Simulation summary

Within r2SCAN+U+rVV10, Cu$_2$AgK$_2$Cl$_6$ in C2/m is found to have a V/N of 24.8 Å3/atom.
Within r2SCAN+rVV10, CuNaK$_4$O$_2$S in P4/mmm is found to have a sulfur 3p occupation number per atom of 5.3 and a band center ε_3p − E$_{VBM}$ of occupied S states of -1.32 eV.
Within r2SCAN + SOC, NbBa$_2$N$_3$ in C2/c is found to have a valence-band spin splitting of 0.00 meV, a coefficient α of the SOC-induced valence-band spin splitting of 0.00 eV Å, a spin splitting of the conduction band of 0.00 meV and a spin-splitting strength α in the conduction band of 0.00 eV Å.
Within DFT (r2SCAN), CaHAsO$_4$ in P2/c is found to have a magnitude of C$_Q$(H) of 0.028 MHz, a highest-frequency H NQR line of 0.028 MHz, a zz component of the As electric-field-gradient tensor in its principal axis system of -8.80 ×10²¹ V/m², an asymmetry parameter η of the As EFG tensor of 0.44, a magnitude of C$_Q$(As) of 66.2 MHz and a highest-frequency As NQR line of 34.2 MHz.
Ca$_3$Se$_2$S in Immm was studied in r2SCAN+rVV10, where its B/G equals 1.44, its longitudinal sound velocity equals 5.61 km s⁻¹, its shear wave velocity equals 3.37 km s⁻¹, its Debye-averaged speed of sound equals 3.73 km s⁻¹, its Debye temperature T$_D$ equals 381 K and its minimum lattice thermal conductivity equals 0.81 W/m-K.
SrBOF$_3$ in P2$_1$/c was studied in r2SCAN shifted to the HSE06 gap, where its n$_b$(589 nm) equals 1.51, its refractive index at 589 nm in a direction 3° from the a axis equals 1.52 and its refractive index (589 nm, nearly ⊥ ab plane) equals 1.52.
RhPd2Ga3 in P4/mmm was studied in DFT (r2SCAN), where its zz component of the Rh electric-field-gradient tensor in its principal axis system equals 1.65 ×10²¹ V/m², its asymmetry parameter η of the Rh EFG tensor equals 0.00, its zz component of the Pd electric-field-gradient tensor in its principal axis system equals 2.44 ×10²¹ V/m², its asymmetry parameter η of the Pd EFG tensor equals 0.00, its magnitude of C$_Q$(Pd) equals 38.9 MHz and its highest-frequency Pd NQR line equals 11.7 MHz.
Na6CoF8 in Fm-3m was studied in hybrid DFT (HSE06), where its maximum magnitude of the atomic-sphere moment μ(Co) equals 2.65 μ_B.